Computed values

compound; symmetry; method; remark; volume [Å³/atom]
intermetallic CrFe4Pd; F-43m; PBEsol; doubtful; 11.8